With HSE06, we obtain for an O vacancy with added F near the interface of Al2O3 on 4H-SiC(0001) (0.8 Å into the amorphous Al2O3 from interface 1, the Si face, (0001), of 4H-SiC against Al2O3) (remark: one site in one model) a spin-only total magnetic moment of the supercell, charge state -1 of 0.00 μB, a minimum bond length at the F atom (F–Si bond), charge state -1 of 1.626 Å and an IAO-based partial atomic charge on F at total charge -1 of -0.49 e. Calculations on interstitial oxygen near the 4H-SiC(11-20)/SiO2 interface (located 3.5 Å inside the amorphous SiO2 layer from interface 1, coordinated by 1 O + 1 Si at charge +1 and by 2 Si at charge -2) with HSE06 (remark: one site in one model; the defect moves or rebonds away from this site) yield a spin-only total magnetic moment of the supercell, charge state -1 of 1 μB, a minimum bond length at the O atom (O–Si bond), charge state -1 of 1.575 Å, an IAO-based partial atomic charge on O at total charge -1 of -0.94 e and a largest atomic Hirshfeld spin population, on O, charge state -1 of 0.83 μB. With HSE06, we obtain for an O vacancy with added Cl near the interface of SiO2 on Si0.75Ge0.25(001) strained to Si (0.3 Å into the Si0.75Ge0.25 from interface 1) (remark: one site in one model) a spin-only total magnetic moment of the supercell, charge state +1 of 0.00 μB, a minimum bond length at the Cl atom (Cl–Si bond), charge state +1 of 2.215 Å and an IAO-based partial atomic charge on Cl at total charge +1 of -0.10 e. With HSE06, we obtain for an O vacancy near the interface of SiO2 on GaN(1-100) (1.5 Å into the amorphous SiO2 from interface 1, at a site bonded to 2 Si) (remark: one site in one model) a spin-only total magnetic moment of the supercell, charge state 0 of 0.00 μB and a d_min(Si–Si) across the vacancy, q = 0 of 2.44 Å.